Crystal & Space group & Theory & Calculated energy band gap [eV] \\
\hline
AlCH & P4/nmm & HSE & 1.8 \\
Y6B7F6 & Amm2 & r2SCAN+rVV10 & 0.0 \\
sodium cadmium antimonide (NaCdSb) & Pnma, no. 62 & HSE & 0.6 \\
CsGaH4 & P42/nmc & HSE & 5.7 \\